At the DFT (PBE) level, P at the Pb position in Sn2PbSi5 (Cm) (1 in every 4 substituted) shows a unit-cell edge length a of 8.242 Å, a b-axis lattice constant of 8.327 Å, a cell length c of 5.960 Å, a mean distance between the dopant and its 4 nearest neighbours of 2.443 Å and a change in cell volume per atom of -2.800 %.
According to DFT (PBE), Si2GeO6 (C2) has a unit-cell edge length a of 8.806 Å, a b-axis lattice constant of 4.999 Å and a cell length c of 5.573 Å.
According to DFT (LDA), Sn at the In position in InAlO3 (R32) (doped with 25% tin) has a unit-cell edge length a of 5.187 Å, a cell length c of 13.52 Å, a mean distance between the dopant and its 6 nearest neighbours of 2.205 Å and a change in cell volume per atom of 1.602 %.
According to DFT (PBE), ScAg2 (I4/mmm) has a unit-cell edge length a of 3.566 Å, a cell length c of 8.977 Å, a mass density of 7.585 g/cm³, a mean nearest-neighbour (NN) spacing of 2.930 Å and a shortest nearest-neighbor distance of 2.930 Å. In experiments on it, a = 3.519, c = 8.992 Å (MoSi2 type).
At the DFT (PBEsol) level, Pb at the In position (next to 3 In and 11 Li) in Li5In4 (P-3m1) (1 in every 16 substituted) shows a unit-cell edge length a of 4.737 Å, a cell length c of 8.770 Å, a mean distance between the dopant and its 14 nearest neighbours of 3.152 Å and a change in cell volume per atom of 1.017 %.
According to DFT (r2SCAN), ScInN2 (Pmmn) has a unit-cell edge length a of 3.260 Å, a b-axis lattice constant of 4.597 Å and a cell length c of 6.448 Å.
At the DFT (PBEsol) level, Cu substituting for Ru in RuPtCoAl3 (P4mm) (1 in 4) shows a unit-cell edge length a of 2.986 Å, a cell length c of 8.682 Å, a mean distance between the dopant and its 14 nearest neighbours of 2.738 Å and a change in cell volume per atom of -0.060 %.
At the DFT (r2SCAN) level, Cl substituting for O (4-fold site) in LiBO2 (P21/c) (1 in 16) shows a unit-cell edge length a of 5.655 Å, a b-axis lattice constant of 4.387 Å, a cell length c of 6.618 Å, an average distance from the dopant site to its nearest neighbor of 1.922 Å and a change in cell volume per atom of 7.526 %.
According to DFT (PBE), a (110) slab of CoFe (thickness t ≈ 12 Å) has a unit-cell edge length a of 2.845 Å, a b-axis lattice constant of 4.024 Å, a mean nearest-neighbour (NN) spacing of 2.429 Å and a height difference Δz between the highest and lowest atoms of 10.11 Å.
At the DFT (PBE) level, SnSi3O8 (Immm) shows a unit-cell edge length a of 5.681 Å, a b-axis lattice constant of 6.118 Å, a cell length c of 6.330 Å, a mass density of 4.996 g/cm³, a mean nearest-neighbour (NN) spacing of 1.812 Å and an average distance from Si to its 4 nearest neighbors of 1.796 Å.
At the DFT (PBEsol) level, a 2D slab of SbVSe4 shows a unit-cell edge length a of 3.525 Å, a b-axis lattice constant of 6.635 Å, a mean nearest-neighbour (NN) spacing of 2.516 Å, a height difference Δz between the highest and lowest atoms of 3.083 Å and an average distance from Se to its 3 nearest neighbors of 2.610 Å.
According to DFT (PBEsol), TiTaC (Imma) has a unit-cell edge length a of 6.164 Å, a b-axis lattice constant of 6.197 Å and a cell length c of 8.283 Å.
At the DFT (PBEsol) level, Ga at the Si position (site 2 of 7) in 21R-silicon carbide (doped with 4.76% gallium) shows a unit-cell edge length a of 3.088 Å, a cell length c of 53.08 Å, a mean distance between the dopant and its 4 nearest neighbours of 1.997 Å and a change in cell volume per atom of 0.860 %.
According to DFT (PBEsol), ScAl2Ga3As6 (P31m) has a unit-cell edge length a of 7.064 Å and a cell length c of 6.626 Å.
At the DFT (r2SCAN) level, K substituting for Na (site 1 of 2) in Na2H6SeSO10 (P1) (1 in 4) shows a unit-cell edge length a of 5.660 Å, a b-axis lattice constant of 5.656 Å, a cell length c of 8.185 Å, a mean distance between the dopant and its 6 nearest neighbours of 2.663 Å and a change in cell volume per atom of 5.608 %.
According to DFT (PBE), Pb4S2SeTe (P2/m) has a unit-cell edge length a of 7.593 Å, a b-axis lattice constant of 4.382 Å and a cell length c of 7.613 Å.
According to DFT (PBEsol), Sc3In3AlN7 (Cm) has a unit-cell edge length a of 13.86 Å, a b-axis lattice constant of 3.179 Å and a cell length c of 7.767 Å.
At the r2SCAN+rVV10 level, Sn2PtS3Se3 (Cm) shows a unit-cell edge length a of 19.12 Å, a b-axis lattice constant of 3.703 Å, a cell length c of 5.902 Å, a mass density of 6.087 g/cm³, a mean nearest-neighbour (NN) spacing of 2.519 Å and a conventional unit-cell parameter β of 90.05 deg.
According to DFT (PBEsol), SnGeSi14 (P-42m) has a unit-cell edge length a of 5.520 Å and a cell length c of 11.04 Å.
At the PBE+D3(BJ) level, BiNbTe4 (Pmn21) shows a unit-cell edge length a of 3.794 Å, a b-axis lattice constant of 7.509 Å, a cell length c of 12.65 Å, a mass density of 7.487 g/cm³, a mean nearest-neighbour (NN) spacing of 2.820 Å and a nearest-neighbor distance averaged over Te atoms of 2.799 Å.
At the DFT (PBEsol) level, Hf at the Ti position in TiNiSi2 (Pmmm) (1 in every 8 substituted) shows a unit-cell edge length a of 3.527 Å, a b-axis lattice constant of 3.773 Å, a cell length c of 3.795 Å, a mean distance between the dopant and its 12 nearest neighbours of 2.689 Å and a change in cell volume per atom of 1.580 %.
According to DFT (PBEsol), B substituting for C (next to 2 Ta and 4 W) in TaW3C4 (Pmm2) (1 in 16) has a unit-cell edge length a of 2.931 Å, a b-axis lattice constant of 5.700 Å, a cell length c of 5.083 Å, a mean distance between the dopant and its 6 nearest neighbours of 2.233 Å and a change in cell volume per atom of 0.591 %.
According to DFT (PBE), a (010) slab of PdAuSn8 (~12 Å thick, indexed on the ordered crystal's axes) has a unit-cell edge length a of 6.551 Å, a b-axis lattice constant of 6.636 Å, a mean nearest-neighbour (NN) spacing of 2.813 Å and a height difference Δz between the highest and lowest atoms of 8.681 Å.
According to DFT (PBE), Ge at the P position in Cs2TiPS (P2/m) (1 in every 5 substituted) has a unit-cell edge length a of 3.565 Å, a b-axis lattice constant of 11.84 Å, a cell length c of 3.764 Å, a mean distance between the dopant and its 4 nearest neighbours of 2.693 Å and a change in cell volume per atom of 1.049 %.